First-principles data

Li2MnN2 (P-3m1)
functional: r2SCAN meta-GGA
magnetization M: 0.60 μ_B/atom

Ca2 K3 O6 V1 (Fddd)
functional: PBE+U
magnetization M: 0.00 μ_B/atom

BiFeO3 (R3m)
functional: RPBE
magnetization M: 0.66 μ_B/atom
observed: BiFeO3 (perovskite): saturation moment per atom 0.01 μB (in a saturating field, 5 K, weak ferromagnetism of canted antiferromagnet, epitaxial film, SQUID magnetometry)

1T-chromium disulfide
functional: optB88-vdW
magnetization M: 0.69 μ_B/atom

Fe3Pt2Ni3 (P4mm), -3% uniaxial strain along [110]
functional: DFT (PBEsol)
magnetization M: 1.35 μ_B/atom

half-Heusler DyPtBi, biaxially strained by +3.6% in the (001) plane, cell otherwise fixed
functional: DFT (PBEsol)
magnetization M: 1.60 μ_B/atom

Bi1 Co1 Sb4 V10 (I422)
functional: DFT (PBE)
magnetization M: 0.02 μ_B/atom

SrMnC2O6 (R-3m)
functional: PBE+U
magnetization M: 0.00 μ_B/atom

Ca2TiMoO6 (I4/m), on the lattice of Sr2TiMoO6
functional: DFT (PBE)
remark: doubtful
magnetization M: 0.06 μ_B/atom

Fe5Co2PdNi2 (P4/mmm), at 2 GPa
functional: DFT (PBE)
magnetization M: 1.88 μ_B/atom

Ge7 Pd16 V6 (I-42m)
functional: DFT (PBE)
magnetization M: 0.00 μ_B/atom

vanadium ditelluride, two-dimensional structure
functional: HSE06 hybrid DFT
magnetization M: 0.33 μ_B/atom